Calculated properties

formula	symmetry	case	functional	remark	calculated smallest direct gap [eV]
ordered Sr₀.₅Ca₀.₅O	P4/mmm	-	r2SCAN-L	-	3.517
GeSi₁₁	P3m1	-	DFT-HSE06	-	1.610
Ga₂MgSe₂Te₂	C2	+2% biaxial strain in the (100) plane, other dimensions held	DFT-HSE06	-	2.204
TiCdCu₂S₄	I-42m	-	GLLB-SC	-	1.847
GaIn₆P₂As₅	R3m	-	DFT-r2SCAN	doubtful: the gap is so narrow that the bands may be crossed or inverted	0.088
ZnN6	P21/c	+1.5% uniaxial strain along [010]	DD-r2SCANH	-	7.016
TaAg₃SSe₃	R3m	-2.25% biaxial strain in the (0001) plane	HLE17	-	2.158
CaK₂IBr₃	Cm	+1% uniaxial strain along [010]	DFT-PBEsol	-	3.589